r2SCAN+D3(BJ) run on Sc4AgCu in P4/mmm finished: net moment = 0.48 μB/atom